Simulation summary

| formula | space group | experiment | functional | result |
|---|---|---|---|---|
| triclinic SrCa7Mn7CrO21 | P1 | - | r2SCAN+U | first-neighbor distance r(Cr–O) 1.73 Å; first-neighbor distance r(Mn–O) 1.90 Å; first-neighbor distance r(Ca–O) 2.28 Å; first-neighbor distance r(Sr–O) 2.49 Å |
| tetragonal Ni2PtGe | P4/mmm | - | r²SCAN | elastic constant C11 320 GPa; elastic constant C12 172 GPa; elastic constant C13 172 GPa; elastic constant C33 307 GPa; elastic constant C44 111 GPa; elastic constant C66 76.4 GPa |
| rhombohedral ordered Hg0.5Cd0.5Br | R-3m | - | r2SCAN+rVV10 shifted to the HSE06 gap | computed excess of the optical onset over the energy gap 0.93 eV; absorption threshold for vertical transitions at α = 10 μm⁻¹ 3.41 eV; α at 589 nm (direct transitions only) 0.00 per μm; η_max of an ideal 0.5 μm thick solar cell (direct transitions only) 2.8 % |
| tetragonal Tl2VCl6 | I4/mmm | - | r2SCAN+U+rVV10 | mean Bader charge on thallium atoms 0.81 e; mean Bader charge on vanadium atoms 1.94 e; mean Bader charge on chlorine atoms -0.59 e |
| triclinic CuWO4 | P-1 | band gap = 2.3 eV | HSE06 | computed band gap E_g 3.5 eV |
| triclinic Rb3CaF6 | P-1 | - | r²SCAN | mean Bader charge on rubidium atoms 0.90 e; mean Bader charge on calcium atoms 1.67 e; mean Bader charge on fluorine atoms -0.73 e |
| hexagonal ScAuGe | P-62m | - | r²SCAN | L* 76; CIELAB red-green coordinate a* 0.00; color parameter b* -1; C*_ab 1 |
| tetragonal Ta5Cr4Mn | P4/mmm | - | r²SCAN | imaginary dielectric function ε_2 (interband only) at 3 eV 26; imaginary dielectric function ε_2 (interband only) at 5 eV 15 |
| cubic TaPtCuZn | F-43m | - | r²SCAN | electron occupation of the 5d subshell per tantalum atom 4.3; barycentre of the filled part of the Ta 5d band referenced to the Fermi energy -2.91 eV; electron occupation of the 5d subshell per platinum atom 8.9; barycentre of the filled part of the Pt 5d band referenced to the Fermi energy -4.35 eV; electron occupation of the 3d subshell per copper atom 9.7; barycentre of the filled part of the Cu 3d band referenced to the Fermi energy -3.24 eV |
| tetragonal CaLaNiO4 | I4mm | - | r2SCAN+U | fractional change in magnetic moment per fractional change in volume 1.39; incompressibility K 154 GPa |
| tetragonal SrHCl (strontium hydride chloride) | P4/nmm | - | HSE06 | computed lowest direct bandgap 5.08 eV; computed band gap with SOC 5.08 eV |
| ScMgCo4 | F-43m | - | r2SCAN+SOC | total spin magnetisation (μ₀M_spin) 0.81 T |
| tetragonal Li2TlLaO4 | I-42m | - | r²SCAN | conduction-band effective mass 0.73 m_0 |
| tetragonal Rb3AuF7 | P4/mbm | - | r²SCAN | mean Bader charge on rubidium atoms 0.92 e; mean Bader charge on gold atoms 1.87 e; mean Bader charge on fluorine atoms -0.66 e |
| hexagonal KSn2 | P6_3/mmc | - | r²SCAN | hyperbolic spectral bandwidth Δ(ħω) 0.00 eV; average imaginary part of the interband relative permittivity (800–2500 nm) 41 |
| monoclinic Cs2BaSn2Se4 | C2/m | - | r2SCAN+rVV10 | zz component of the Cs electric-field-gradient tensor in its principal axis system -5.27 ×10²¹ V/m²; EFG asymmetry parameter η at the Cs site 0.84; magnitude of e²qQ/h at the Cs site 0.437 MHz; Cs NQR frequency ν_NQR (highest line) 0.087 MHz; zz component of the Ba electric-field-gradient tensor in its principal axis system -8.32 ×10²¹ V/m²; EFG asymmetry parameter η at the Ba site 0.30 |
| Cu2GaAlTe4 | I-42m | - | r2SCAN+rVV10 | electron occupation of the 5s subshell per tellurium atom 1.7; DOS-weighted average of E − E_VBM over occupied Te 5s states -11.96 eV; electron occupation of the 5p subshell per tellurium atom 4.5; DOS-weighted average of E − E_VBM over occupied Te 5p states -3.47 eV |
| tetragonal Sc2MoAg | P4/mmm | - | r²SCAN | unscreened intraband plasma energy 4.27 eV; lowest unscreened intraband plasma energy over electric-field directions 3.76 eV; position of the lowest plasmon resonance 11.51 eV; −ε_1/ε_2 at 633 nm 0.17; α_s (opaque sample) 39 %; daylight transmittance of a 10 nm film 28 % |
| NiCr2S4 | Fd-3m | - | r²SCAN | net magnetic moment μ 0.6 μB/atom |
| rhombohedral SrScZn17 | R3m | - | r²SCAN | imaginary dielectric function ε_2 (interband only) at 0.5 eV 143; imaginary dielectric function ε_2 (interband only) at 0.75 eV 74; imaginary dielectric function ε_2 (interband only) at 1 eV 39; imaginary dielectric function ε_2 (interband only) at 1.25 eV 31; imaginary dielectric function ε_2 (interband only) at 1.5 eV 30; imaginary dielectric function ε_2 (interband only) at 2 eV 29 |
| La2Pd4CuAs3 | P-4m2 | - | r²SCAN | imaginary dielectric function ε_2 (interband only) at 0.5 eV 55; imaginary dielectric function ε_2 (interband only) at 0.75 eV 37; imaginary dielectric function ε_2 (interband only) at 1 eV 19; imaginary dielectric function ε_2 (interband only) at 1.25 eV 15; imaginary dielectric function ε_2 (interband only) at 1.5 eV 19; imaginary dielectric function ε_2 (interband only) at 2 eV 12 |
| Pd4Au3Sn2 | C2/m | - | r²SCAN | elastic constant C46 -8.4 GPa |
| Co5Pt2 | C2/m | - | r²SCAN | net magnetic moment μ 1.5 μB/atom |
| rhombohedral CaMg2Pd2Ge2 | R-3m | - | r²SCAN | imaginary dielectric function ε_2 (interband only) at 3 eV 13; imaginary dielectric function ε_2 (interband only) at 5 eV 6.5 |